Simulation summary

compound & symmetry & method & energy relative to the R3c phase [meV atom⁻¹] \\
\hline
LiTaO$_{3}$ & Cmcm, #63 & r2SCAN meta-GGA & 204.5 \\